Computed values

## amorphous SiOCN (hydrogen content 11 at.%, cell composition Si40O40N18C10H14), reaction Si-C + H2S → Si-SH + H-C of one molecule with one Si-C bond, at one 1.88 Å bond picked as typical, with the attacked Si bonded to 2 O, 1 N and 1 C, and the leaving C to 2 H and 2 Si at angles of 106°, 106° and 129° to the bond
r2SCAN on r2SCAN+rVV10 geometries results
remark: the same calculation in r2SCAN+rVV10 missed its lab check on reaction energies; the glass is a bond-switching model
E(product) − E(empty glass) − E(free molecule): 1.59 eV

## Si–Si bond rupture in aqueous medium with OH⁻ as the etching species (silicon represented by the cluster SiH2(SiH3)–SiH3), 4 further explicit waters, etchant at 1 mol/L, associative path
PBE0-D3(BJ)/SMD//B3LYP-D4 results
remark: this method missed its lab check
activation free energy at 25 °C (largest rise from the reactants or any earlier minimum): 62.0 kJ mol⁻¹
log10 of the pseudo-first-order Eyring rate constant per bond in s⁻¹ at 25 °C and 1 mol/L etchant: 1.9

## ZrC (Fm-3m), in shear on (001) along [110], other stresses relaxed
r2SCAN results
E_strain at shear strain γ = 21%: 273.3 meV/atom
E_strain at shear strain γ = 24.5%: 356.6 meV/atom
E_strain at shear strain γ = 28%: 441.0 meV/atom
E_strain at shear strain γ = 31.5%: 522.4 meV/atom

## bare m-ZrO2(-111) surface, F atom (bonded to Si; F-Si 1.58 Å) of intact adsorbed SiF4, coverage 0.75 per nm²
r2SCAN ΔSCF on r2SCAN+rVV10 geometries results
remark: not checked against measurements; at best metastable, as a reacted form is lower
F 1s binding energy shift relative to F bonded to Si in gas-phase SiF4: -3.16 eV
initial-state contribution to the F 1s core-level shift relative to F bonded to Si in gas-phase SiF4: -1.79 eV
final-state contribution to the F 1s core-level shift relative to F bonded to Si in gas-phase SiF4: -1.37 eV